| Crystal | Theory | Hf-C bond length in the transition state (breaking bond) [Å] | Modulus of the imaginary harmonic frequency of the transition structure on a rigid slab [1/cm] | q_ads(TS), net Bader charge [e] | E_ZPE(TS) − E_ZPE(IS) [eV] |
|---|---|---|---|---|---|
| reaction Hf(MeCp)(NH2)* → Hf(NH2)* + (MeCp)* on Hf/N-terminated HfN(100) | rev-vdW-DF2 | 2.62 | 70 | -0.40 | -0.08 |